First-principles data

* zinc-blende BN, nitrogen-site vacancy (V_N), in the q = -1 charge state: r²SCAN (remark: the vacancy's electrons may be shared out unevenly) Bader charge of B (mean over 4 atoms 1.5 Å from the defect's centre) 1.49 e, Bader charge of N (mean over 4 atoms 2.5 Å from the defect's centre) -2.14 e, Bader charge of N (mean over 8 atoms 2.6 Å from the defect's centre) -2.23 e